Calculated properties

mBEEF predicts that Ti2CF2 MXene (remark: doubtful: it includes the strain energy of another functional's geometry) has a formation energy per atom of -2.3 eV atom⁻¹. MACE-MPA-0 (machine-learned potential) predicts that Ag2 Ba4 Pt1 (C2/m) has a formation energy per atom of -0.4 eV atom⁻¹. DFT-HSE06 predicts that Al2 Se4 Te1 (I4/m) has a formation energy per atom of -0.7 eV atom⁻¹. r²SCAN+rVV10 gives Br4 I2 Pb2 Sr1 (Pm) a formation energy per atom of -1.6 eV atom⁻¹. DFT-PBEsol gives S2 Sb1 Sc1 (C2/c) a formation energy per atom of -1.2 eV atom⁻¹. DFT-PBEsol predicts that Co1 Cu3 Sn6 (P21/c) has a formation energy per atom of 0.0 eV atom⁻¹. MS0 predicts that Mo1 O8 Sr2 W1 (I-4m2) has a formation energy per atom of -2.7 eV atom⁻¹. r²SCAN+rVV10+SOC predicts that In3Ga2AsSb4 (Cm) (remark: doubtful: it includes the strain energy of another functional's geometry) has a formation energy per atom of -0.2 eV atom⁻¹. DFT-PBEsol predicts that Al4 Co3 Ni2 Ru3 (P2/m) has a formation energy per atom of -0.3 eV atom⁻¹. MACE-MPA-0 (machine-learned potential) gives Co8 Rh1 (I4/mmm) a formation energy per atom of 0.0 eV atom⁻¹. OFR2 predicts that As2 Ga2 In1 N1 (Imm2) (remark: doubtful: it includes the strain energy of another functional's geometry) has a formation energy per atom of -0.2 eV atom⁻¹. DFT-HSE06 gives Ca1 O4 Y2 (Fd-3m) a formation energy per atom of -3.5 eV atom⁻¹.